DFT results

| crystal | space group | method | E_mix (ref. MnGaGe and MnZnGe, both I4/mmm) [meV per atom] | isotropic Poisson ratio (VRH) | aggregate compressional wave velocity V_P [km s⁻¹] | polycrystalline shear wave velocity [km s⁻¹] | Debye temperature from elastic constants [K] |
|---|---|---|---|---|---|---|---|
| orthorhombic Mn4ZnGa3Ge4 | Amm2, orthorhombic | DFT-PBEsol | -8.943 | 0.268 | 5.515 | 3.106 | 423.1 |